Computed values

(Mg, Sn)-codoped w-GaN with Mg on 16.7% and Sn on 16.7% of cation sites, unstressed, disorder represented by a single Ga32Mg8Sn8N48 quasirandom cell / r²SCAN+rVV10 / mean Z*_⊥(Ga), perpendicular to c: 2.66 e / average Born effective charge of Ga, ∥ c: 2.77 e / mean Z*_⊥(Mg), perpendicular to c: 1.85 e / average Born effective charge of Mg, ∥ c: 2.00 e / mean Z*_⊥(Sn), perpendicular to c: 3.24 e / average Born effective charge of Sn, ∥ c: 3.49 e